DFT results

GaAuMg2 (space group Fm-3m) | r²SCAN | net magnetization 0.00 μ_B/atom